Task: estimate the DFT-PBEsol result for a bismuth-on-silicon substitution (Bi_Si) (next to 4 Ge, 1 Mo, 1 Si and 4 W) in W2MoGe2Si4 in Imm2 (1/12 substitution).
Answer: density of states N(E) averaged over approximately EF ± 0.4 eV 0.202 states/eV per atom

Q: What does PET-OMat-S (machine-learned potential) give for a neutral Li vacancy in Li6VCl8 in Fm-3m (30-atom cell, from the pure elements)?
A: The E_f is 1.95 eV.

Task: estimate the DFT (LDA) result for BaSrScNbO6 in P4/nmm (remark: doubtful: it includes the strain energy of another functional's geometry).
Answer: ΔH_mix relative to Ba2ScNbO6 (P4/mmm) and Sr2ScNbO6 (P4/mmm) 3.073 meV/atom

Q: What does DFT-PBE give for IrPtSi2 in P21/m?
A: The density of states N(E) averaged over approximately EF ± 0.2 eV is 0.130 states/eV per atom.

Task: estimate the rev-vdW-DF2 result for Ge4SSe3 in Pm.
Answer: hole conductivity effective mass (directional harmonic mean) 0.537 m0, GH 18.54 GPa, Hill-averaged Young's modulus 46.04 GPa and polycrystalline Poisson's ratio ν (Hill average) 0.242

Task: estimate the DFT-PBEsol result for a germanium-on-aluminum substitution (Ge_Al) (next to 8 Al, 1 Nb and 3 Ta) in TaNbAl6 in C2/m (1/18 substitution).
Answer: unit-cell edge length a 9.335 Å, unit cell dimension b 3.831 Å, unit-cell edge length c 7.669 Å, average nearest-neighbor distance at the 12-coordinate dopant site 2.825 Å and atomic volume change ΔΩ/Ω0 -0.211 %

Task: estimate the rSCAN result for HfVO4 in I-4m2.
Answer: largest local spin magnetic moment μ_spin 1.072 μB

Q: What does PBE+D3(BJ) give for a sheet of β-GaSe in P63/mmc (1-layer)?
A: The formation energy is -0.51 eV per atom.

Task: estimate the optB88-vdW result for a neutral iridium-site vacancy (V_Ir) in pyrite IrTe2 (24 atoms/cell).
Answer: density of states N(E) averaged over approximately EF ± 0.4 eV 0.522 states/eV per atom

Q: What does DFT-PBEsol give for ScAg2 (1 0 0) in I4/mmm (thickness t = 5.4 Å) (remark: doubtful: it includes the strain energy of another functional's geometry)?
A: The surface energy γ is 1.62 J/m².

Task: estimate the DFT-PBE result for In substituting for Si (site 3 of 5) in 15R-SiC in R3m (1 in 20) (remark: doubtful: the moment doesn't fit the electron count, so bands are partly filled on this k-mesh).
Answer: calculated largest gap near EF 1.476 eV and calculated E_gap (HOMO-LUMO) 0.000 eV
In experiments on undoped SiC (15R, R3m), the band gap is 3.0 eV (indirect).

Q: What does HSE06@PBE give for a bromine-on-chlorine substitution (Br_Cl) in matlockite-type BaFCl in P4/nmm (1/8 substitution)?
A: The calculated largest gap near EF is 6.629 eV and the calculated E_gap (HOMO-LUMO) is 6.629 eV.

Q: What does PBE+D3(BJ) give for a sheet of SnSSe in P3m1 (1 layer)?
A: The cleaving energy is 0.34 J/m².

Task: estimate the DFT-r2SCAN result for AlB2-type ZrB2.
Answer: unit-cell edge length a 3.168 Å and unit-cell edge length c 3.551 Å
In the lab, it shows a = 3.15, c = 3.53 Å (AlB2 type).

Q: What does DFT-PBE give for Ta2NbGe6 in C222?
A: The density of states N(E) averaged over approximately EF ± 0.4 eV is 0.347 states/eV per atom.

Q: What does DFT-r2SCAN give for diamond-cubic Ge (1 1 0) in Fd-3m (10.2-Å-thick slab passivated with hydrogen)?
A: The valence band maximum below the vacuum level is 4.56 eV.

Q: What does DFT (LDA) give for Y2LaScSi4O14 in C2?
A: The average nearest-neighbor distance around Sc (CN = 6) is 2.136 Å and the average nearest-neighbor distance around La (CN = 6) is 2.350 Å.

Task: estimate the optB88-vdW result for LiCu3In2 in P-3m1.
Answer: density of states N(E) averaged over approximately EF ± 0.4 eV 0.367 states/eV per atom

Task: estimate the DFT-PBEsol result for a neutral Si vacancy (site 9 of 11) in GeSi11 in Cm (36-atom cell) (remark: doubtful).
Answer: total spin magnetic moment of the cell 0.323 μB and largest local spin magnetic moment μ_spin 0.063 μB

Task: estimate the DFT (LDA) result for a (100) film of GeTe (~12 Å thick, outermost Ge replaced by Sn).
Answer: electron affinity 3.82 eV

Task: estimate the DFT-PBEsol result for α-ZnP2 (0 0 1) (thickness t = 13.8 Å).
Answer: valence band maximum below the vacuum level 5.03 eV

Task: estimate the DFT-PBE result for NbTa (1 0 0) in Cmmm (thickness t = 4.9 Å).
Answer: density of states N(E) averaged over approximately EF ± 0.2 eV 0.857 states/eV per atom

Q: What does r²SCAN+rVV10 give for MnFeNi (1 1 0) in I4mm (thickness t = 3.4 Å)?
A: The density of states N(E) averaged over approximately EF ± 0.2 eV is 0.555 states/eV per atom, the spin polarization P close to the Fermi level is -52.53 % and the largest local spin magnetic moment μ_spin is 3.886 μB.

Q: What does SevenNet-0+D3(BJ) (machine-learned potential) give for Sr2TiSnO6 (1 0 0) in I4/m (thickness t = 5.6 Å)?
A: The surface energy γ is 1.12 J/m².

Q: What does DFT-PBE give for an indium-on-tin substitution (In_Sn) in SnGe2Se2Te in P3m1 (1/4 substitution)?
A: The energy of substitution is 0.09 eV.

Q: What does DFT-PBE give for ZrTiO4 (1 0 0) in Pmma (thickness t = 7.8 Å) (remark: doubtful: it includes the strain energy of another functional's geometry)?
A: The surface energy γ is 0.64 J/m².

Q: What does PET-MAD-S 1.6 (machine-learned potential) give for Mg4SnGeSi2N8 in P1?
A: The K0 is 156 GPa.

Q: What does DFT-PBEsol give for Ge4Si (1 0 0) in C2/m (5.7-Å-thick slab passivated with hydrogen)?
A: The valence band maximum below the vacuum level is 4.94 eV.

Task: estimate the r²SCAN+rVV10 result for a neutral tin-on-platinum antisite defect (Sn_Pt) in SnPtTe4 in P2/m (24-atom supercell, referenced to the pure elements) (remark: doubtful: it includes the strain energy of another functional's geometry).
Answer: E_f 1.24 eV

Task: estimate the PW91 result for Co2Pd in P-3m1 ((0001) biaxial strain ε = -1% (a {111} plane of the underlying cubic structure)) (remark: doubtful: the average over energy may be far from the value at the Fermi level itself, and can even change the other way).
Answer: density of states N(E) averaged over approximately EF ± 0.4 eV 0.987 states/eV per atom and spin polarization P close to the Fermi level -58.67 %

Task: estimate the r²SCAN+rVV10 result for a hafnium-on-zirconium substitution (Hf_Zr) in ZrTi3N4 in Pm-3m (1/4 substitution).
Answer: density of states N(E) averaged over approximately EF ± 0.4 eV 0.419 states/eV per atom

Task: estimate the MACE-MPA-0 (machine-learned potential) result for BaPb2Zn3O6 in C2.
Answer: elastic-constant Debye temperature TD 236.8 K